Computed values

HSE06@PBE run on monoclinic Li2H2SeO5 (P21, No. 4) finished: computed bandgap energy = 6.24 eV
DFT-PBEsol run on Cu3Au-type TiPt3, +2.4% biaxial strain parallel to (001), zero out-of-plane strain (remark: without LO-TO splitting) finished: ω_max(Γ) = 158 cm-1
DFT-PBEsol run on BaTe2 (I4/mcm), +2% biaxial strain in the (001) plane, other dimensions held (remark: without LO-TO splitting) finished: ω_max(Γ) = 169 cm-1
HSE06@PBE run on monoclinic W2SSe2Te (Cm, No. 8), sheared by +2.4% between the [001] and [010] axes finished: computed bandgap energy = 1.25 eV
SevenNet-l3i5 (machine-learned potential) run on trigonal SnSi5C6 (P3m1, No. 156) finished: arithmetic mean of the Voigt and Reuss shear moduli = 115.0 GPa, Young's modulus (Voigt–Reuss–Hill average) = 291.4 GPa, elastic stiffness constant C11 = 379.6 GPa, elastic stiffness constant C12 = 158.2 GPa, elastic stiffness constant C13 = 95.16 GPa, elastic stiffness constant C33 = 420.3 GPa
revTPSS run on tetragonal RuPb2 (P42/mnm, No. 136) (remark: doubtful) finished: N(E) within ~0.2 eV of EF = 0.364 states/eV per atom
rev-vdW-DF2 run on trigonal WMoSeTe3 (P3m1, No. 156), biaxially strained by +1% in the (0001) plane finished: average volume per atom = 24.5 Å³ per atom
DFT-PBEsol run on KLiTa2O6 (C2) finished: lowest zone-center optical phonon frequency (negative if imaginary) = 63.41 cm-1
DFT-PBE run on tetragonal Hf3NbO8 (P-4m2, No. 115), biaxially strained by -2% in the (001) plane finished: strain component in the direction normal to (001) = 1.141 %
rSCAN run on LaFe3B4O12 (R32), +1.5% biaxial strain in the (0001) plane (remark: not the ground state; doubtful) finished: directionally averaged hole effective mass (harmonic mean) = 2.538 m0
DFT-PBEsol run on tetragonal TiRuIrAl (P4mm, No. 99) finished: arithmetic mean of the Voigt and Reuss shear moduli = 102.4 GPa, Young's modulus (Voigt–Reuss–Hill average) = 268.6 GPa, elastic stiffness constant C11 = 317.4 GPa, elastic stiffness constant C12 = 224.5 GPa, elastic stiffness constant C13 = 159.6 GPa, elastic stiffness constant C33 = 423.0 GPa
DFT-PBEsol run on orthorhombic TaNb3N4 (Pmm2, No. 25) (remark: without LO-TO splitting) finished: ω_max(Γ) = 614 cm-1
PET-OMat-S (machine-learned potential) run on rhombohedral KTiPCl (R3m, No. 160), ε_[0001] = -3%, uniaxial finished: elastic strain energy = 3.796 meV per atom, uniaxial stress (tension positive) = -1.718 GPa
DFT-PBEsol run on rhombohedral Al2PAs (R3m, No. 160), +2.25% biaxial strain parallel to (11-20), zero out-of-plane strain (remark: without LO-TO splitting) finished: ω_max(Γ) = 392 cm-1
DFT-PBE run on Fe2Pt3Ni3 (Cmmm), +1.5% uniaxial strain along [010] finished: net magnetic moment μ = 1.21 μ_B/atom
GFN1-xTB (tight binding) run on orthorhombic AlB3N4 (Imm2, No. 44) (remark: doubtful: it relaxed to a cell whose proportions differ from the given one's by over 8%) finished: lowest zone-center optical phonon frequency (negative if imaginary) = -324.6 cm-1
DFT-PBEsol run on Na3Sb (Pmm2), on the lattice of Ag3Sb (remark: doubtful) finished: N(E) within ~0.2 eV of EF = 0.258 states/eV per atom
WC run on orthorhombic CSi3 (Pmma, No. 51) finished: average volume per atom = 15.3 Å³ per atom
DFT-PBEsol run on tetragonal In2PSb (P4/mmm, No. 123), same cell size and shape as In2AsSb finished: N(E) within ~0.2 eV of EF = 0.604 states/eV per atom, avg. Fermi velocity vF = 7.304 10⁵ m/s
DFT-PBEsol run on orthorhombic WTiO4 (Pmmm, No. 47), biaxially strained by -1.5% in the (100) plane finished: N(E) within ~0.4 eV of EF = 0.478 states/eV per atom, elastic strain energy = 6.649 meV per atom, average in-plane normal stress (+ tensile, − compressive) = -6.205 GPa
DFT-PBEsol run on tetragonal Al5As2Sb3 (I-4m2, No. 119) finished: lattice constant a = 4.229 Å, c-axis length = 29.81 Å, ρ_calc = 4.050 g/cm^3, average distance from each atom to its closest neighbor = 2.562 Å, d_min(Sb–first shell) = 2.640 Å, distance from antimony to the furthest atom in its first coordination sphere = 2.641 Å
DFT-PBE run on monoclinic GaAl3PAs3 (Cm, No. 8), ε_[010] = -0.8%, uniaxial finished: average volume per atom = 22.8 Å³ per atom
DFT-PBE run on trigonal VSiC2 (P3m1, No. 156) finished: formation energy = -0.01 eV atom⁻¹
PET-OMAD-S+D3(BJ) (machine-learned potential) run on PtSe2 (platinum(IV) selenide), free-standing 2D crystal finished: lowest zone-center optical phonon frequency (negative if imaginary) = 179.0 cm-1